DFT results

[r2SCAN] amorphous InGaZnO4 of low density (5.53 g/cm³), O atom (bonded to 2 In and 2 Zn at 1.92 to 2.12 Å), defect-free, quenched sample 2 (remark: such values missed their lab check; a learned potential made the glass): ¹⁷O QCC (C_Q) = -1.50 MHz, η_Q = 0.27
[HSE06 on r2SCAN geometries] amorphous In-Ga-O with In:Ga = 3:1, O atom (bonded to 4 In; 3.90 Å from the defect) at interstitial H (charge -1; as a hydroxyl; nearest metals In at 2.6 Å, In at 2.6 Å, In at 2.7 Å, Ga at 2.8 Å and Ga at 2.9 Å) (remark: such values missed their lab check; a learned potential made the glass; it may ionize in a larger cell; metals trap two of the electrons, and in HSE06 such forms are almost never as stable as charge +1): ¹⁷O QCC (C_Q) = -3.07 MHz
[HSE06 on r2SCAN geometries] amorphous In-Ga-Zn oxide (In:Ga:Zn = 2:1:1), O atom (of a hydroxyl; neighbours Ga at 1.87 Å (which has 4 O), Ga at 1.92 Å (5 O); H at 1.004 Å; 1.0 Å from the defect) at an O vacancy holding two H (charge +2; as one H on metal and a hydroxyl; the missing O was bonded to 2 Ga and 1 Zn; nearest metals Ga at 1.8 Å, Ga at 1.9 Å, Zn at 2.1 Å, Ga at 2.5 Å and Ga at 3.7 Å) (remark: such values missed their lab check; a learned potential made the glass): ¹⁷O QCC (C_Q) = 6.67 MHz, η_Q = 0.58
[LAK on r2SCAN geometries] amorphous In-Ga-O with In:Ga = 1:2, O atom (bonded to 2 In and 1 Ga at 1.80 to 2.15 Å), quenched sample no. 1, free of defects (remark: such values missed their lab check; a learned potential made the glass): ¹⁷O QCC (C_Q) = 4.20 MHz